Calculated properties

Q: What does r²SCAN give for CuAu2SbSe4 in I-4?
A: The formation energy is -0.06 eV per atom.